DFT results

Calculations on Mg2SiSe4 [I-4] with r²SCAN yield a magnetic moment of 0.00 μB per atom.
With r2SCAN+rVV10, we obtain for AgBaTeF [P4/nmm] a magnetic moment of 0.00 μB per atom.
Calculations on In3BiTe2 [I4/mmm] with r²SCAN yield a magnetic moment of 0.00 μB per atom.
With optB86b-vdW, we obtain for ZrTiTe4 [P2/m] a magnetic moment of 0.00 μB per atom.
With r2SCAN+rVV10, we obtain for Hf3InN2 [P63/mmc] a magnetic moment of 0.00 μB per atom.
Calculations on MgZn7Sn16O40 [Fmm2] with r2SCANh yield a magnetic moment of 0.00 μB per atom.
With r²SCAN, we obtain for InCuLa [P-62m] a magnetic moment of 0.00 μB per atom.
Calculations on GaZr36Ge17N18 [P-6m2] with r²SCAN yield a magnetic moment of 0.00 μB per atom.
With GGA-PBEsol, we obtain for RuGe2 [C2/m] a magnetic moment of 0.00 μB per atom.
Calculations on W5Nb [Cmmm] with r²SCAN yield a magnetic moment of 0.00 μB per atom.
With r2SCAN+rVV10, we obtain for Sc5SiS4 [I4/m] a magnetic moment of 0.00 μB per atom.
Calculations on NaScP2O7 [P21/c] with r2SCAN+rVV10 yield a magnetic moment of 0.00 μB per atom.
Calculations on Ag2ZnSiS4 [Pc] with r2SCAN+rVV10 yield a magnetic moment of 0.00 μB per atom.
With r²SCAN, we obtain for TaSn11Sr4O16 [P1] a magnetic moment of 0.00 μB per atom.
Calculations on Rh4FeGe2 [I4/mmm] with r²SCAN (remark: the magnetic order is undecided) yield a magnetic moment of 0.59 μB per atom.
With r2SCANh, we obtain for Ti4MgN5 [I4/m] a magnetic moment of 0.00 μB per atom.